Calculations on a full inhibitor layer of 1-hexene (bound by BuCHCH2 → BuCHCH2*) on bare Mo(110) surface (1.54 nm² cell, 3.3 molecules per nm²) with r2SCAN+rVV10 (remark: another form of the layer is likelier) yield a widest opening diameter with the most weakly bound molecule removed of 3.6 Å, a fractional coverage based on van der Waals radii of 0.94, a largest opening diameter of 1.2 Å and a ⟨z_top⟩ of the adsorbed molecules relative to the surface of 6.2 Å.